Simulation summary

AM05 predicts that MoAg (Cmmm, no. 65) has an electronic DOS in a window of about ±0.2 eV centered on the Fermi energy of 0.679 states/eV per atom and an average electron speed at the Fermi level of 5.753 10⁵ m/s.

PBEsol gives TiMoGe2Si2 (C2) (-1.2% biaxial strain in the (100) plane) an electronic DOS in a window of about ±0.2 eV centered on the Fermi energy of 0.462 states/eV per atom, an E_strained − E_unstrained of 4.944 meV atom⁻¹ and an avg. in-plane stress (+ = tension) of -4.394 GPa.